We ran HSE on V_O near the nitrided SiO2/polar-face 4H-SiC interface (in a-SiO2 at a distance of 4.3 Å from interface 2, where the 4H-SiC (000-1) C face meets nitrided SiO2, at a position bonded to 2 Si) (remark: one site in one model) and found that its net spin magnetic moment in charge state +2 is 0.00 μ_B and its minimum silicon–silicon separation across the vacancy in the +2 charge state is 5.37 Å.
We ran HSE on interstitial oxygen near the interface of SiO2 on Si3N4 (on the a-SiO2 side, 5.5 Å from interface 1, bonds to Si: 2 at charge 0, 2 at charge -2) (remark: one site in one model; its depth differs with its charge) and found that its net spin magnetic moment in charge state -2 is 0.00 μ_B, its d_min of the O atom (bond to Si, q = -2) is 1.585 Å and its atomic charge of O in the intrinsic atomic orbital basis, charge state -2 is -0.93 e.
We ran HSE on oxygen vacancy (V_O) close to the interface between amorphous SiO2 and amorphous InGaZnO4 (site in the amorphous SiO2 film, 4.1 Å off interface 1, CN = 2 (Si)) (remark: one site in one model) and found that its net spin magnetic moment in charge state +1 is 1 μ_B, its minimum silicon–silicon separation across the vacancy in the +1 charge state is 4.46 Å and its maximum on-site spin moment from Hirshfeld partitioning, on Si, charge state +1 is 0.69 μ_B.
We ran HSE on an O vacancy with added NH near the interface of HfO2/SiO2 on Si0.75Ge0.25(001) strained to Si (within the amorphous SiO2 network, 0.1 Å beyond interface 1, where the upper (001) surface of Si0.75Ge0.25 joins it) (remark: one site in one model) and found that its net spin magnetic moment in charge state 0 is 0.00 μ_B.
We ran HSE on a Si dangling bond (backed by two Si and one Ge, a centre of the Pb family) with B in place of the Si near the interface of SiO2 on Si0.5Ge0.5(001) coherently strained to Si (0.9 angstroms inside the Si0.5Ge0.5 from interface 1) (remark: one site in one model) and found that its net spin magnetic moment in charge state -1 is 1 μ_B, its d_min of the B atom (bond to Si, q = -1) is 1.939 Å, its atomic charge of B in the intrinsic atomic orbital basis, charge state -1 is -0.78 e and its maximum on-site spin moment from Hirshfeld partitioning, on B, charge state -1 is 0.45 μ_B.
We ran HSE on an As dangling bond (backed by one As, one Ga and one In) with added H near the interface of Al2O3 on As-terminated In0.5Ga0.5As(001) (1.3 Å from interface 2 on the In0.5Ga0.5As side, bottom As-terminated In0.5Ga0.5As(001) surface in contact with Al2O3) (remark: one site in one model) and found that its net spin magnetic moment in charge state 0 is 0.00 μ_B.
When a Si vacancy near the interface of Si3N4 on Si(001) (1.1 Å into the Si from interface 2, at a site bonded to 2 N + 2 Si) is calculated with HSE (remark: one site in one model), the net spin magnetic moment in charge state +2 is 0.00 μ_B and the minimum cross-vacancy N-Si distance, q = +2 is 1.73 Å.
We ran HSE on a Ge vacancy near the interface of pseudomorphic Si0.75Ge0.25 on Si(001) (at a depth of 3.4 Å in the Si0.75Ge0.25 from interface 1, with 2 Ge + 2 Si as nearest neighbors) (remark: one site in one model) and found that its net spin magnetic moment in charge state 0 is 0.00 μ_B and its minimum germanium–germanium separation across the vacancy in the 0 charge state is 3.07 Å.
We ran HSE on interstitial-type O defect near the boundary of non-crystalline Al2O3 on non-crystalline InGa3Zn2O8 (on the a-Al2O3 side, 2.9 Å from interface 2, bonds to Al: 4 at charge +2, 3 at charge -2) (remark: one site in one model) and found that its net spin magnetic moment in charge state +1 is 1 μ_B, its d_min of the O atom (bond to Al, q = +1) is 1.871 Å, its atomic charge of O in the intrinsic atomic orbital basis, charge state +1 is -0.87 e and its maximum on-site spin moment from Hirshfeld partitioning, on O, charge state +1 is 0.75 μ_B.
We ran HSE on a Si dangling bond (backed by three Si) near the interface of Al-doped HfO2/SiO2 on Si(001) (0.7 Å into the Si from interface 4, the lower (001) face of Si against SiO2) (remark: one site in one model) and found that its net spin magnetic moment in charge state +1 is 0.00 μ_B, its length of the shortest bond formed by the Si atom, with Si, in the +1 charge state is 2.282 Å and its atomic charge of Si in the intrinsic atomic orbital basis, charge state +1 is 0.23 e.
We ran HSE on Sn_Ga-H complex near the a-HfO2/a-InGaZnO4 interface (6.2 Å deep in a-InGaZnO4, measured from interface 1) (remark: one site in one model) and found that its net spin magnetic moment in charge state +2 is 0.00 μ_B.
When a single NO molecule on a free-standing nanoporous h-BN monolayer (one N and its three nearest neighbours removed, 6 pore-edge atoms substituted by O) (activated complex for permeation) is calculated with rev-vdW-DF2 on r2SCAN+rVV10 geometries, the net spin magnetisation is 1 μ_B.
We ran r²SCAN on an extra calcium atom in amorphous SiOₓ where x = 1.5 (in charge state +1, mean value across supercells) (remark: the glass is a bond-switching model; charge or spin leaves the guest in some cells) and found that its saddle-point net spin moment for migration is 1 μ_B, its nearest-neighbor distance of Ca at the transition state of migration is 2.24 Å and its strain energy of the glass at the transition state of migration is 0.62 eV.
We ran HSE on Te-for-Se substitution in a freestanding 1T-phase SnSe2 monolayer (remark: such sites, shapes and spins missed their lab check) and found that its μ_spin, net, at charge 0 is 0.0 μ_B, its separation between the Te atom and its closest neighbour, Sn, for q = 0 is 2.89 Å and its Bader partial charge on the Te atom, cell charge 0 is -0.45 e.
We ran HSE on near-interfacial V_O defect with one N atom added, a-HfO2 on a-InGa3Zn2O8 (2.0 Å deep in a-HfO2, measured from interface 1) (remark: one site in one model) and found that its net spin magnetic moment in charge state +2 is 1 μ_B, its d_min of the N atom (bond to O, q = +2) is 1.344 Å, its atomic charge of N in the intrinsic atomic orbital basis, charge state +2 is -0.46 e and its maximum on-site spin moment from Hirshfeld partitioning, on N, charge state +2 is 0.59 μ_B.
We ran HSE on Sn_In-H complex near the a-HfO2/a-In2O3 interface (3.0 Å deep in a-In2O3, measured from interface 1) (remark: one site in one model) and found that its net spin magnetic moment in charge state +3 is 1 μ_B and its maximum on-site spin moment from Hirshfeld partitioning, on O, charge state +3 is 0.71 μ_B.
We ran HSE on an N vacancy near the interface of Al2O3 on GaN(0001) (6.1 Å into the GaN from interface 2, the N face, (000-1), of GaN against Al2O3, at a site bonded to 4 Ga) (remark: one site in one model) and found that its net spin magnetic moment in charge state +2 is 1 μ_B, its minimum gallium–gallium separation across the vacancy in the +2 charge state is 3.44 Å and its maximum on-site spin moment from Hirshfeld partitioning, on Ga, charge state +2 is 0.17 μ_B.
We ran HSE on free-standing 2H-MoS2 monolayer with Ge at the S site (remark: such sites, shapes and spins missed their lab check) and found that its μ_spin, net, at charge +1 is 1 μ_B, its separation between the Ge atom and its closest neighbour, Mo, for q = +1 is 2.81 Å, its Bader partial charge on the Ge atom, cell charge +1 is 0.47 e, its μ_spin, net, at charge 0 is 2 μ_B, its separation between the Ge atom and its closest neighbour, Mo, for q = 0 is 2.79 Å and its Bader partial charge on the Ge atom, cell charge 0 is 0.28 e.
We ran HSE on interstitial-type H defect near the boundary of non-crystalline Al2O3 on non-crystalline In3GaZn2O8 (3.6 Å deep in the amorphous In3GaZn2O8 measured from interface #2, number of bonds: 1 to O for charge +1 e, 1 to In and 1 to Zn for charge -1 e) (remark: one site in one model) and found that its net spin magnetic moment in charge state -1 is 0.00 μ_B, its d_min of the H atom (bond to In, q = -1) is 1.778 Å and its atomic charge of H in the intrinsic atomic orbital basis, charge state -1 is -0.28 e.
We ran HSE on an O vacancy near the interface of monoclinic HfO2(001) on amorphous SiO2 (4.6 Å into the amorphous SiO2 from interface 2, at a site bonded to 2 Si) (remark: one site in one model) and found that its net spin magnetic moment in charge state +2 is 0.00 μ_B and its minimum silicon–silicon separation across the vacancy in the +2 charge state is 3.81 Å.
When Cu on Ga's site with added H near the interface of amorphous Al2O3 on amorphous InGaZnO4 (1.9 Å into the amorphous InGaZnO4 from interface 1) is calculated with HSE (remark: one site in one model), the net spin magnetic moment in charge state 0 is 1 μ_B and the maximum on-site spin moment from Hirshfeld partitioning, on Cu, charge state 0 is 0.72 μ_B.
We ran HSE06+D3(BJ) on an S vacancy near the interface of an amorphous HfO2 layer on a WS2 monolayer (1.5 Å into the 2D WS2 monolayer from interface 1, 3 W nearest neighbours) (remark: one site in one model) and found that its net spin magnetic moment in charge state 0 is 0.00 μ_B and its minimum tungsten–tungsten separation across the vacancy in the 0 charge state is 3.04 Å.
We ran HSE on interstitial-type O defect near the boundary of non-crystalline HfO2 on non-crystalline In3GaZn2O8 (charge-dependent bonding (+2: 3 Hf + 1 O, -2: 3 Hf), 2.8 Å within a-HfO2 from interface 1) (remark: one site in one model; the defect moves or rebonds away from this site; a charge may be bound only by the small cell) and found that its net spin magnetic moment in charge state +1 is 1 μ_B, its d_min of the O atom (bond to Hf, q = +1) is 2.145 Å, its atomic charge of O in the intrinsic atomic orbital basis, charge state +1 is -0.65 e and its maximum on-site spin moment from Hirshfeld partitioning, on O, charge state +1 is 0.45 μ_B.
When one nitrogen atom on defect-free free-standing single-layer hexagonal BN (at its landing spot on the sheet) is calculated with RPBE-D3(0) on r2SCAN+rVV10 geometries, the net spin magnetisation is 1 μ_B.
When Ag-for-Sn substitution in a freestanding 1T-phase SnS2 monolayer is calculated with HSE (remark: such sites, shapes and spins missed their lab check), the μ_spin, net, at charge +2 is 1 μ_B, the separation between the Ag atom and its closest neighbour, S, for q = +2 is 2.40 Å, the Bader partial charge on the Ag atom, cell charge +2 is 0.56 e, the μ_spin, net, at charge +1 is 0.0 μ_B, the separation between the Ag atom and its closest neighbour, S, for q = +1 is 2.38 Å and the Bader partial charge on the Ag atom, cell charge +1 is 0.55 e.
When Ti-for-Hf substitution in a freestanding 1T-phase HfS2 monolayer is calculated with HSE (remark: such sites, shapes and spins missed their lab check), the μ_spin, net, at charge -1 is 1 μ_B, the separation between the Ti atom and its closest neighbour, S, for q = -1 is 2.49 Å, the Bader partial charge on the Ti atom, cell charge -1 is 1.77 e, the μ_spin, net, at charge -2 is 2 μ_B, the separation between the Ti atom and its closest neighbour, S, for q = -2 is 2.58 Å and the Bader partial charge on the Ti atom, cell charge -2 is 1.59 e.
We ran HSE on Au on Pt's site beside a vacancy of Se in free-standing monolayer 1T-PtSe2 (remark: such sites, shapes and spins missed their lab check) and found that its μ_spin, net, at charge +2 is 1 μ_B, its separation between the Au atom and its closest neighbour, Se, for q = +2 is 2.49 Å, its Bader partial charge on the Au atom, cell charge +2 is 0.12 e, its separation between the Au atom and its closest neighbour, Se, for q = +1 is 2.49 Å, its Bader partial charge on the Au atom, cell charge +1 is 0.12 e and its μ_spin, net, at charge 0 is 1 μ_B.
When a Ga dangling bond (backed by three As) with added H near the interface of HfO2 on GaAs(110) (0.9 Å inside GaAs from its lower (110) interface with HfO2 (interface 2)) is calculated with HSE (remark: one site in one model), the net spin magnetic moment in charge state 0 is 0.00 μ_B.
We ran HSE on substitutional Br on the Te site in freestanding GaTe monolayer (remark: such sites, shapes and spins missed their lab check) and found that its μ_spin, net, at charge -1 is 0.0 μ_B, its separation between the Br atom and its closest neighbour, Ga, for q = -1 is 2.55 Å and its Bader partial charge on the Br atom, cell charge -1 is -0.57 e.
We ran HSE on free-standing 2H-WSe2 monolayer with Ag at the Se site (remark: such sites, shapes and spins missed their lab check) and found that its μ_spin, net, at charge +1 is 0.0 μ_B, its separation between the Ag atom and its closest neighbour, W, for q = +1 is 2.85 Å, its Bader partial charge on the Ag atom, cell charge +1 is 0.10 e, its μ_spin, net, at charge 0 is 1 μ_B, its separation between the Ag atom and its closest neighbour, W, for q = 0 is 2.81 Å and its Bader partial charge on the Ag atom, cell charge 0 is 0.08 e.
We ran HSE on the •Si≡N3 defect near the interface of Si3N4 on polar-face Al0.25Ga0.75N (1.0 Å into amorphous Si3N4 from interface 2 (N face, (000-1), of Al0.25Ga0.75N)) (remark: one site in one model) and found that its net spin magnetic moment in charge state 0 is 1 μ_B, its d_min of the Si atom (bond to N, q = 0) is 1.761 Å, its atomic charge of Si in the intrinsic atomic orbital basis, charge state 0 is 1.09 e and its maximum on-site spin moment from Hirshfeld partitioning, on Si, charge state 0 is 0.56 μ_B.
We ran HSE on free-standing 2H-MoTe2 monolayer with Ge at the Mo site (remark: the spin is unsure; such sites, shapes and spins missed their lab check) and found that its μ_spin, net, at charge +1 is 3 μ_B and its μ_spin, net, at charge 0 is 2 μ_B.